Task: estimate the r2SCAN result for Hf$_{2}$In$_{5}$ (P4/mbm, tetragonal).
Answer: interband ε2 (3 eV) 20 and interband ε2 (5 eV) 9.5

Task: estimate the r2SCAN result for Sr2YbReO6 (Fm-3m).
Answer: interband ε2 (0.5 eV) 13, interband ε2 (0.75 eV) 8.1, interband ε2 (1 eV) 3.5, interband ε2 (1.25 eV) 0.54, interband ε2 (1.5 eV) 0.71 and interband ε2 (2 eV) 1.0

Task: estimate the r2SCAN result for Pd$_{2}$Pt$_{3}$Sc$_{4}$ (C2/m, monoclinic).
Answer: interband ε2 (0.5 eV) 78, interband ε2 (0.75 eV) 56, interband ε2 (1 eV) 36, interband ε2 (1.25 eV) 23, interband ε2 (1.5 eV) 18 and interband ε2 (2 eV) 12

Task: estimate the r2SCAN result for Al$_{3}$MgPd$_{2}$ (P6/mmm, hexagonal).
Answer: interband ε2 (3 eV) 8.6 and interband ε2 (5 eV) 5.2

Task: estimate the r2SCAN result for Al$_{3}$Ir (P6$_{3}$/mmc, hexagonal).
Answer: interband ε2 (3 eV) 11 and interband ε2 (5 eV) 15

Task: estimate the r2SCAN result for CaPd$_{2}$Sb$_{2}$ (I4/mmm, tetragonal).
Answer: interband ε2 (0.5 eV) 30, interband ε2 (0.75 eV) 16, interband ε2 (1 eV) 9.1, interband ε2 (1.25 eV) 8.9, interband ε2 (1.5 eV) 11 and interband ε2 (2 eV) 12

Task: estimate the r2SCAN result for CuInLa$_{4}$ (C2/c, monoclinic).
Answer: interband ε2 (0.5 eV) 90, interband ε2 (0.75 eV) 69, interband ε2 (1 eV) 53, interband ε2 (1.25 eV) 40, interband ε2 (1.5 eV) 30 and interband ε2 (2 eV) 20

Task: estimate the r2SCAN result for Pt$_{8}$Sc (I4/mmm, tetragonal).
Answer: interband ε2 (3 eV) 16 and interband ε2 (5 eV) 6.8

Q: What does r2SCAN give for Sc3MgPd4 (I4/mmm)?
A: The interband ε2 (0.5 eV) is 79, the interband ε2 (0.75 eV) is 35, the interband ε2 (1 eV) is 18, the interband ε2 (1.25 eV) is 8.0, the interband ε2 (1.5 eV) is 5.1 and the interband ε2 (2 eV) is 4.1.

Task: estimate the r2SCAN result for FeNiRh (I4mm, tetragonal).
Answer: interband ε2 (0.5 eV) 34, interband ε2 (0.75 eV) 32, interband ε2 (1 eV) 42, interband ε2 (1.25 eV) 39, interband ε2 (1.5 eV) 39 and interband ε2 (2 eV) 27

Q: What does r2SCAN give for C$_{2}$SZnZr$_{4}$ (P$\bar{6}$m2, hexagonal)?
A: The interband ε2 (0.5 eV) is 28, the interband ε2 (0.75 eV) is 27, the interband ε2 (1 eV) is 39, the interband ε2 (1.25 eV) is 24, the interband ε2 (1.5 eV) is 17 and the interband ε2 (2 eV) is 11.

Q: What does r2SCAN give for ordered Hf$_{0.25}$Zr$_{0.75}$Ru (R$\bar{3}$m, rhombohedral)?
A: The interband ε2 (0.5 eV) is 23, the interband ε2 (0.75 eV) is 39, the interband ε2 (1 eV) is 27, the interband ε2 (1.25 eV) is 25, the interband ε2 (1.5 eV) is 24 and the interband ε2 (2 eV) is 23.